Sc6PtTe2 in P-62m, (10-10) surface, 13.4 Å film by r2SCAN+SOC -> DOS within ~0.2 eV of EF 1.040 states/eV per atom
PtGaSi in P4/nmm, tetragonal, neutral silicon-on-gallium antisite, periodic cell with 24 atoms by r2SCAN+rVV10+SOC -> DOS within ~0.4 eV of EF 0.269 states/eV per atom
aluminum diboride in P6/mmm, hexagonal, iridium-on-aluminum substitution, 1 out of 24 by r2SCAN+SOC (remark: doubtful) -> ΔE_sub 0.9 eV
LaIrSn3 in I4mm, tetragonal by r2SCAN+SOC -> DOS within ~0.2 eV of EF 0.304 states/eV per atom